Calculated properties

| formula | symmetry | method | result |
|---|---|---|---|
| AgSn₃Te₄ | #13 | r2SCAN+rVV10 | D_calc 6.88 g/cm3; E_hull (compound itself excluded from the hull) 18 meV per atom; energy of cohesion 3.18 eV/atom; N(E_F) 0.43 per eV per atom |
| Tl₅Nb₂S₄Br₉ | #71 | r2SCAN+rVV10 | D_calc 5.96 g/cm3; E_hull (compound itself excluded from the hull) 4 meV per atom; energy of cohesion 3.53 eV/atom |
| Ti₂MoIn | #123 | r2SCAN | D_calc 7.31 g/cm3; E_hull (compound itself excluded from the hull) -90 meV per atom; energy of cohesion 4.63 eV/atom; N(E_F) 0.66 per eV per atom |
| BaMg4Si3 | P4/mmm | r2SCAN+rVV10 | D_calc 2.92 g/cm3; E_hull (compound itself excluded from the hull) -11 meV per atom; energy of cohesion 3.34 eV/atom; N(E_F) 0.11 per eV per atom |